Calculated properties

Compound & Space group & Case & Theory & Energy relative to the unstrained cell [meV/atom] & Shear stress [GPa] \\
\hline
orthorhombic Pt$_{3}$Ag$_{5}$ & Cmmm & +2.25% shear strain between [100] and [010] & PET-MAD-S 1.6 (machine-learned potential) & 1.451 & 1.290 \\